r²SCAN predicts that MgAg<sub>9</sub>Ga<sub>2</sub> (space group No. 123) has an elastic tensor component C<sub>11</sub> of 106 GPa, an elastic tensor component C<sub>12</sub> of 90.2 GPa, an elastic tensor component C<sub>13</sub> of 88.1 GPa, an elastic tensor component C<sub>33</sub> of 104 GPa, an elastic tensor component C<sub>44</sub> of 45.2 GPa and an elastic tensor component C<sub>66</sub> of 41.4 GPa.

r²SCAN predicts that Hf<sub>3</sub>Co<sub>2</sub>Cu<sub>3</sub> (space group No. 189) has an elastic tensor component C<sub>11</sub> of 213 GPa, an elastic tensor component C<sub>12</sub> of 91.8 GPa, an elastic tensor component C<sub>13</sub> of 115 GPa, an elastic tensor component C<sub>33</sub> of 215 GPa and an elastic tensor component C<sub>44</sub> of 72.7 GPa.

r²SCAN predicts that ScHf<sub>4</sub>Zr<sub>3</sub> (space group No. 25) has an elastic tensor component C<sub>44</sub> of 53.7 GPa, an elastic tensor component C<sub>55</sub> of 39.8 GPa and an elastic tensor component C<sub>66</sub> of 60.5 GPa.

r²SCAN+rVV10 gives Sc<sub>4</sub>SnTe<sub>4</sub> (space group No. 12) an elastic tensor component C<sub>46</sub> of -7.0 GPa.